thallium bismuth tungsten oxide (TlBiW2O8) (C2/c) by r2SCAN → ΔH_f -2.01 eV atom⁻¹
Pt7Zn3 intermetallic (C2/m) by r2SCAN → ΔH_f -0.41 eV atom⁻¹
Ca2PdPt4Sb3 (P-4m2) by r2SCAN → ΔH_f -0.74 eV atom⁻¹
strontium lanthanum titanium nitride (SrLa2TiN4) (Cmcm) by r2SCAN → ΔH_f -1.47 eV atom⁻¹
BaEuH2I2 (P4mm) by r²SCAN+rVV10 → ΔH_f -1.38 eV atom⁻¹
Ca3SeO6 (P21/c) by r2SCAN → ΔH_f -2.37 eV atom⁻¹
platinum gallium silicide (Pt5GaSi) (P4/mmm) by r2SCAN → ΔH_f -0.58 eV atom⁻¹
sodium thallium chloride (Na6TlCl8) (Fm-3m) by r²SCAN+rVV10 → ΔH_f -1.88 eV atom⁻¹
Re2O3(PO4)2 (Pnma) by r2SCAN → ΔH_f -1.98 eV atom⁻¹
CoIr (Cm) by r2SCAN → ΔH_f 0.03 eV atom⁻¹
La5IrAu2 (Pbam) by r2SCAN → ΔH_f -0.73 eV atom⁻¹
AgZn4 intermetallic (Immm) by r2SCAN → ΔH_f 0.00 eV atom⁻¹
scandium nickel silicide (Sc5Ni9Si7) (P-6) by r2SCAN → ΔH_f -0.82 eV atom⁻¹
Co2P5O15 (P2/c) by r²SCAN+U → ΔH_f -2.16 eV atom⁻¹
C14H8N2 (P21/c) by r²SCAN+rVV10 → ΔH_f 0.04 eV atom⁻¹
Na2Sn(CO3)(SO4) (P21/m) by r2SCAN → ΔH_f -1.70 eV atom⁻¹
tantalum molybdenum beryllium boride (TaMo3BeB3) (Amm2) by r2SCAN → ΔH_f -0.58 eV atom⁻¹
CsGaUS4 (P21/m) by r²SCAN+rVV10 → ΔH_f -1.46 eV atom⁻¹
yttrium indium oxide (Y3InO6) (Cmc21) by r2SCAN → ΔH_f -3.31 eV atom⁻¹
A15 Fe (Pm-3n) by r2SCAN → ΔH_f 0.08 eV atom⁻¹
EuGa2Si2O8 (P-3) by r2SCAN → ΔH_f -2.74 eV atom⁻¹
niobium tungsten boride (NbW2B4) (Immm) by r2SCAN → ΔH_f -0.53 eV atom⁻¹
francium indium oxide (Fr2In4O7) (P-31m) by r2SCAN → ΔH_f -1.67 eV atom⁻¹
cerium promethium holmium nitride (Ce3Pm2HoN6) (C2/m) by r2SCAN → ΔH_f -1.74 eV atom⁻¹